Calculated properties

Crystal	Space group	Method	rms vibrational amplitude of vanadium along a single axis at 298 K with the HSE06 hybrid functional [Å]	HSE06 V-projected mean phonon frequency [cm⁻¹]
monoclinic CaLaCrVO6	Pc	harmonic phonons in HSE06 (with PBEsol+U's Born charges)	0.057	323